Calculated properties

formula, symmetry, system, method, remark, result
"wz-AlN containing Mg and Zr at overall cation-site fractions of 25% and 25%, with the dopants filling consecutive (0001) cation layers in turn", -, "stress-free, Al24Mg12Zr12N48 cell", PBEsol, -, √(C_33^D/ρ) 7.89 km/s
decomposition of SiBr2Cl2* into SiBr2Cl* and Cl* over Si/Ti-terminated TiSi2(131) in the C54 phase (lattice constants ordered a < b < c), -, -, rev-vdW-DF2, it probably has a faster way to split, chlorine-silicon distance in the activated complex (bond being broken) 2.22 angstrom; modulus of the imaginary harmonic frequency of the transition structure on a rigid slab 94 cm-1; net Bader charge of the adsorbate at the transition state -0.41 e; ZPE difference between transition state and initial state -0.03 eV
amorphous indium gallium oxide with an atomic In:Ga ratio of 3:1, -, "O atom (bonded to 3 In; 2.96 Å from the defect) at an O vacancy holding one H (charge -1; as H on metal; the missing O was bonded to 3 In and 1 Ga; nearest metals Ga at 1.3 Å, In at 1.7 Å, In at 2.6 Å, In at 2.6 Å and In at 3.7 Å)", r2SCAN, "not checked against measurements; a learned potential made the glass; metals trap two of the electrons, and in HSE06 such forms are almost never as stable as charge +1; without the cell's charged background, about 0.2 eV higher per unit of positive charge; with the core hole its sign may differ", initial-state ΔBE(O 1s) vs. the O mean in the defect-free film -0.01 eV; defect-induced initial-state shift in the O 1s binding energy of the same atom -0.08 eV
reaction of [Bi(H2O2)(OH)(H2O)4]²⁺ with HO2⁻ in water to give [Bi(HO2)2(H2O)4]⁺ and H2O, -, "ligand, in any protonation state: peroxide", r²SCAN-D4/SMD//B3LYP-D4 with no outer waters, the same calculation in ωB97M-V/SMD missed its lab check; the method's mean absolute error on like measurements is 8.8 log units, binding constant expressed as log10 K at 25 °C 19.4
InGaZnO4 in the amorphous phase, -, "O atom (bonded to 3 In; 3.61 Å from the defect) at an O vacancy (charge +2; the missing O was bonded to 2 In and 1 Ga; nearest metals Ga at 2.4 Å, In at 2.5 Å, In at 2.5 Å, Ga at 3.0 Å and Zn at 3.1 Å)", LAK on r²SCAN geometries, such values missed their lab check; a learned potential made the glass, electric quadrupole coupling constant C_Q of the O-17 nucleus 4.79 MHz
amorphous phase of In-Ga-Zn-O with 2:1:3 cation stoichiometry, -, "Zn atom (neighbours O at 1.96, 1.99, 2.01 and 2.04 Å; nearest metal Zn at 2.80 Å; 2.01 Å from the defect) at an O vacancy (charge +1; the missing O was bonded to 2 In and 2 Zn; nearest metals Zn at 2.0 Å, In at 2.0 Å, In at 2.4 Å, Zn at 2.8 Å and In at 3.4 Å)", LAK on r²SCAN geometries, a learned potential made the glass; it may ionize in a larger cell; this form is never the stable one in HSE06, s-orbital spin population in the atom's PAW sphere 0.002 electrons; p contribution to the atom's net spin in its projector augmented-wave (PAW) sphere 0.002 electrons; d spin density integrated over the atom's PAW sphere 0.007 electrons
gas-phase reaction AlMe2(vinyl) → AlHMe2 + C2H2, -, -, ωB97M-V//PBE0-D3(BJ), not checked against measurements, "reaction enthalpy at 298 K 184.5 kJ/mol; reaction Gibbs energy, Δ_rG, at T = 298 K and p = 1 bar 145 kJ/mol; reaction Gibbs energy, Δ_rG, at T = 500 K and p = 1 bar 116 kJ/mol; reaction Gibbs energy, Δ_rG, at T = 700 K and p = 1 bar 87 kJ/mol"
monoclinic HfO2, -, "hafnium-site vacancy, charge -3, spin 1/2, about C1 symmetry, nucleus: O with 4 Hf at 2.17 to 2.29 Å and 1 O at 2.20 Å, 2.2 Å from the atom with the most spin", r²SCAN on HSE06 geometries, this charge is never the stable one, quadrupolar coupling constant χ of oxygen-17 -3.08 MHz; integrated spin magnetization in the atom's Voronoi volume 0.206 electrons
"D513 Ni2Al3(11-20) with 8.1 O atoms per nm², deposited at random and annealed", -, "mean of 2 samples, 135 Å² surface cell", r2SCAN, -, "average Al-O bonding distance, added atoms to substrate atoms 1.78 angstrom; average Ni-O bonding distance, added atoms to substrate atoms 2.00 angstrom"
the gas-phase dissociative electron attachment e⁻ + ZnMe(NHMe) → ZnMe + NHMe⁻, -, -, CCSD(T)//ωB97X-D3(BJ), not checked against measurements, thermodynamic threshold energy at 0 K 2.99 eV
6R-CaSi2, -, "(11-20) top surface, current in that plane and perpendicular to [1-100], single crystal with fully diffuse surfaces", r²SCAN + a Boltzmann size-effect model, not checked against measurements; its bulk resistivity comes from a calculation that missed its lab check, resistivity of a 5 nm wide square wire at 295 K 83.9 μΩ cm; resistivity of a 10 nm wide square wire at 295 K 57.6 μΩ cm; resistivity of a 20 nm wide square wire at 295 K 43.1 μΩ cm
ZrO2/SiO2 gate stack on Si(001), -, model's 13 Si atoms bonded to four O in the amorphous SiO2 on the channel's upper face in a stack, PBEsol on HSE06 geometries, atoms' shifts narrowly missed their lab check; one small model of the interface; the frozen core made Si's shifts 12% too large in test molecules; includes this model's interface dipole, average initial-state Si 2p core-level shift relative to the mean binding energy inside the silicon 1.38 eV; minimum initial-state Si 2p core-level shift relative to the mean line inside the Si 0.91 eV; max initial-state ΔE_B(Si 2p) relative to the mean E_B inside the Si 1.80 eV
gas-phase ion-pair formation e⁻ + TaCl4(OtBu) → TaCl3(OtBu)⁺ + Cl⁻ + e⁻, -, -, B2GP-PLYP-D3(BJ)//ωB97X-D3(BJ), not checked against measurements, thermodynamic threshold energy at 0 K 6.56 eV
amorphous SiO2 with 4.1 Si-CH3 per nm², -, "reaction Ru(tmm)(CO)3 → Ru(tmm)(CO)2* + CO (Ru(tmm)(CO)3 = tricarbonyl(trimethylenemethane)ruthenium), 1.45 nm² cell", HSE06-D3(BJ)//r²SCAN+rVV10, not checked against measurements; may include the release of crowding strain; one patch of a glass that a learned potential made; the slab may have a lower form, energy of the adsorbed products relative to the separated reactants 0.80 eV; energy of the separated products relative to the separated reactants 1.06 eV; ΔE_des (gaseous product) 0.26 eV
reaction Co(cyclo[CCHCHCHCH])* → Co* + cyclo[CCHCHCHCH]* on Co/Si-terminated CoSi(100) precovered with 15.4 Si per nm², -, 1.17 nm² cell, optB88-vdW//rev-vdW-DF2, "the same calculation in rev-vdW-DF2 missed its lab check on clean surfaces' barriers; the surface itself rearranges; the barrier may be too high, as the path starts above the reactants' lowest state; the saddle has no imaginary mode on a rigid slab", activation energy (E_a) relative to the adsorbed reactant state 1.87 eV
O vacancy holding two H in amorphous Ga-Zn oxide (Ga:Zn = 1:5), -, -, r2SCAN, a learned potential made the glass; not checked against measurements; the RPA puts such levels lower in energy, "spread (1σ) of the +2/0 defect transition level over sites 0.33 eV; σ of ε(+2/0) over sites, after any downhill hop at each charge 0.33 eV"
gas-phase reaction MoO(OEt)4 → MoO(OEt)3 + OEt, -, -, ωB97M(2)//PBE0-D3(BJ), not checked against measurements, bond dissociation energy at 298 K (as an enthalpy) 287.7 kJ/mol
gas-phase reaction InF3(NCMe) → InF3 + MeCN, -, NCMe: acetonitrile, a collision-limit estimate on PBE0-D3(BJ), not checked against measurements, upper-limit estimate of log10(k_∞ / s⁻¹) at T = 200 °C 5.1; upper-limit estimate of log10(k_∞ / s⁻¹) at T = 300 °C 7.2; upper-limit estimate of log10(k_∞ / s⁻¹) at T = 400 °C 8.6
hydroxylated m-ZrO2(-111) surface (4.5 bridging OH/nm²), -, "reaction O-H* + MoCl5 → O-MoCl4* + HCl at a full inhibitor layer of butanethiol (bound by BuSH + OH* → C4H9S* + H2O; 3.0 per nm²), 1.33 nm² cell, gas at 10 Pa", transition-state theory on r²SCAN+rVV10, "not checked against measurements; from a constrained structure, not a true saddle; with estimated vibrations", log10 of the pre-exponential factor for the reaction from the adsorbed state in s⁻¹ at 400 °C 13.6; log10(k/s⁻¹) from the adsorbed state at 400 °C -0.1
Ca-substituted polar orthorhombic Hf0.5Zr0.5O2 with Ca on 3.12% of cation sites and 1.56% of the O sites vacant to compensate it, -, "(111) film at +1% biaxial strain, one quasi-random Zr16Hf15CaO63 cell", r²SCAN+rVV10, not checked against measurements, unit-cell parameter a 5.274 angstrom; lattice constant b 5.069 angstrom; c lattice parameter 5.099 angstrom
amorphous In-Zn oxide (In:Zn = 1:5), -, "O atom (bonded to 3 In and 1 Zn; 3.91 Å from the defect) at interstitial H (charge -1; as a hydroxyl; nearest metals Zn at 2.3 Å, Zn at 2.3 Å, In at 2.5 Å, Zn at 2.6 Å and Zn at 2.6 Å)", r2SCAN, "not checked against measurements; a learned potential made the glass; it may ionize in a larger cell; metals trap two of the electrons, and in HSE06 such forms are almost never as stable as charge +1; includes a lasting rearrangement of the glass; without the cell's charged background, about 0.2 eV higher per unit of positive charge; with the core hole its sign may differ", initial-state ΔBE(O 1s) vs. the O mean in the defect-free film -0.02 eV; defect-induced initial-state shift in the O 1s binding energy of the same atom -0.02 eV
the gas-phase dissociative electron attachment e⁻ + Mg(OH) → Mg + OH⁻, -, -, ωB97M-V//ωB97X-D3(BJ), not checked against measurements, thermodynamic threshold energy at 0 K 1.14 eV
H2O2 + Si(OH)(OSiH3)3 reaction yielding H2O + Si(OOH)(OSiH3)3 in water, -, "undissociated molecules at 1 mol/L in pure water, no explicit solvent", r²SCAN-D4/SMD//B3LYP-D4, checked against only a few measurements, change in Gibbs energy on reaction at 25 °C 23.2 kJ/mol
gas-phase ligand exchange between ZrCl4 and SiH2I2 to form ZrCl3I and SiH2ClI, -, -, ωB97X-D3(BJ), -, distance between the newly bonded Zr and I atoms in the first product 2.65 angstrom; Mayer bond order between the newly bonded Zr and I atoms in the first product 1.19; Hirshfeld charge q(Zr) in the first product 0.56 e; Si-Cl bond length in the second product (bond formed by the reaction) 2.04 angstrom; Mayer's bond order for the new silicon-chlorine bond in the second-listed product 1.18; Hirshfeld charge on Si in the second product 0.30 e
wurtzite GaN, -, "interstitial nitrogen, charge 0, spin 1/2, about Cs symmetry, nucleus: Ga with 4 N at 1.89 to 1.94 Å, 2.63 Å from the atom with the most spin, mean of 2 alike", DD-PBE0 on HSE06 geometries, -, e²qQ/h for ⁶⁹Ga 24.1 MHz; integrated spin magnetization in the atom's Voronoi volume 0.032 electrons
aqueous-phase oxidation of Si(GeH3)(OH)2-GeH3 (a model cluster for SiGe) with Cl2 at the Si-Ge bond, -, "3 further explicit waters, etchant at 1 mol/L, one-step oxidation", ωB97M-V/SMD//B3LYP-D4, this method missed its lab check; the change with temperature is unreliable; ωB97M-V's barriers for Ge and SiGe are far above those from measured etch rates, "effective activation Gibbs energy at 80 °C (maximum rise above the lowest preceding minimum, reactants included) 89.4 kJ/mol; log10 of the reaction rate per bond in 1/s from the Eyring equation at 80 °C with 1 M etchant -0.4"
amorphous phase of In-Ga-Zn-O with 2:1:2 cation stoichiometry, -, "O atom (neighbours Ga at 1.88 Å (which has 4 O), Zn at 1.95 Å (3 O), Zn at 2.23 Å (4 O), In at 2.23 Å (6 O); 2.42 Å from the defect) at an O vacancy (charge +1; the missing O was bonded to 2 In and 2 Zn; nearest metals Zn at 1.8 Å, Zn at 1.9 Å, In at 2.2 Å, In at 2.6 Å and Ga at 3.3 Å)", LAK on r²SCAN geometries, not checked against measurements; a learned potential made the glass; it may ionize in a larger cell; this form is never the stable one in HSE06, Fermi contact coupling A_iso of ¹⁷O -51.7 MHz; ¹⁷O hyperfine tensor eigenvalue closest to zero -43.7 MHz; ¹⁷O hyperfine principal value (intermediate in magnitude) -43.9 MHz; principal ¹⁷O HFCC (largest in magnitude) -67.6 MHz
t-phase HfO2 (space group P42/nmc) with 6.25 cation% Ce, -, "clamped to the polar phase's (111) plane at +3% biaxial strain, in its own lowest orientation, one quasi-random Hf30Ce2O64 cell", r²SCAN+rVV10, "the tetragonal cell is distorted, and is tetragonal only on average", average QTAIM atomic charge of Ce 2.42 e; average QTAIM atomic charge of Hf 2.73 e; average QTAIM atomic charge of O -1.36 e
LaIrIn2, Cmcm, "r2SCAN structure, axes a < c < b", HSE06 + Boltzmann transport with a constant mean free path, not checked against measurements, "transverse orbital magnetoresistance ratio averaged over three axes for field times mean free path of 100 T nm 1.7 %; transverse orbital magnetoresistance ratio averaged over three axes for field times mean free path of 1000 T nm 39 %; orbital Δρ/ρ (B ∥ I, three-axis average, Bℓ = 100 T nm) 0.63 %; orbital Δρ/ρ (B ∥ I, three-axis average, Bℓ = 1000 T nm) 16 %"
N-decorated (10-11)[1-210] symmetric tilt grain boundary in hcp Ru, -, "interstitial, 1.52 solute atoms per nm²", r²SCAN + Landauer transport, this method missed its lab check on pure metals' clean boundaries, solute-induced increase in specific grain boundary resistance 0.134 fΩ m²; RA product 0.418 fΩ m²; mean electron reflectivity 40.4 %; G/A (Landauer) 0.9678 ×10¹⁵ S/m²
NiAl, Pm-3m, interstitial carbon, r²SCAN + defect scattering theory, not checked against measurements; another form has nearly the same energy, residual resistivity per atomic percent in the dilute limit 8.56 μΩ cm per at.%
"process e⁻ + NSi2H6 → SiH3N⁻ + SiH3 (DEA, gas phase)", -, parent molecule: disilylaminyl radical, PBE0-D3(BJ)//ωB97X-D3(BJ), not checked against measurements, thermodynamic threshold energy at 0 K 2.39 eV